Computed values

Q: What does HSE give for an O vacancy with added S near the interface of amorphous HfO2 on amorphous In2O3 (0.6 Å into the amorphous In2O3 from interface 1) (remark: one site in one model; the glass itself may hold the carrier; the passivant doesn't stay bonded at the defect; includes a wider rearrangement of the stack; this method missed its lab check)?
A: The E(+6/0) − E_V, with E_V of amorphous In2O3 is 1.97 eV.